Within r²SCAN, Ge2IrSiSr (I4mm) is found to have an abs(CQ) for Ge of 74.6 MHz, a max. NQR freq. (Ge) of 12.4 MHz, a principal EFG component Vzz at the Si site of -4.29 ×10²¹ V/m² and a quadrupole asymmetry parameter for silicon of 0.00. Ir4NbRh (Cmmm) was studied in r²SCAN, where its number of 4d electrons per niobium atom in filled states equals 4.1, its centre of gravity of the occupied Nb 4d states with respect to the Fermi energy equals -3.49 eV, its number of 4d electrons per rhodium atom in filled states equals 8.2, its centre of gravity of the occupied Rh 4d states with respect to the Fermi energy equals -3.32 eV, its number of 5d electrons per iridium atom in filled states equals 7.9 and its centre of gravity of the occupied Ir 5d states with respect to the Fermi energy equals -3.51 eV.